DFT results

| Compound | Space group | Case | Method | Result |
|---|---|---|---|---|
| CaLaAuCu | F-43m | Y<sub>Ca</sub> defect, 1 in 8 | PET-OMat-S (machine-learned potential) | substitution energy -0.1 eV |
| NiSbO<sub>4</sub> | I4<sub>1</sub>md | - | rMS-RPBEl | magnetic moment 0.2 μB per atom |